RPBE gives Al self-diffusion along the Σ13 (510)[001] symmetric tilt grain boundary in fcc Al (remark: the same calculation in r2SCAN missed its lab check) a migration barrier of the Al vacancy (along [001]) of 0.21 eV, a migration barrier of the Al vacancy (along [1-50]) of 0.73 eV, a migration barrier of the Al self-interstitial (along [001]) of 0.00 eV and a migration barrier of the Al self-interstitial (along [1-50]) of 0.75 eV.